{"compound": "CuPdSc", "space_group": "Cmcm", "method": "PET-OMat-S (machine-learned potential)", "remark": "without LO-TO splitting", "ω_max(Γ) [cm-1]": 234}
{"compound": "AlCoMn2", "space_group": "F-43m", "system": "-1.5% biaxial strain in the (110) plane", "method": "r2SCAN", "remark": "doubtful: the run may have ended in a false, metastable or unconverged electronic or spin state; without LO-TO splitting", "ω_max(Γ) [cm-1]": 361}
{"compound": "TeO3", "space_group": "R-3c", "system": "-1.5% biaxial strain in the (11-20) plane", "method": "PBEsol", "remark": "without LO-TO splitting", "ω_max(Γ) [cm-1]": 804}
{"compound": "ordered Hg0.4Zn0.6S", "space_group": "R3m", "method": "r2SCAN", "remark": "without LO-TO splitting", "ω_max(Γ) [cm-1]": 337}
{"compound": "ordered Ga0.2Al0.8N", "space_group": "Immm", "system": "at 6 GPa", "method": "r2SCAN", "remark": "without LO-TO splitting", "ω_max(Γ) [cm-1]": 821}
{"compound": "BiCdSrNa", "space_group": "F-43m", "method": "PBEsol", "remark": "without LO-TO splitting", "ω_max(Γ) [cm-1]": 138}
{"compound": "Sc2Te", "space_group": "I4/mmm", "system": "-3% biaxial strain in the (001) plane", "method": "r2SCAN", "remark": "without LO-TO splitting", "ω_max(Γ) [cm-1]": 306}
{"compound": "GeS2", "space_group": "Pna21", "method": "PBEsol", "remark": "without LO-TO splitting", "ω_max(Γ) [cm-1]": 408}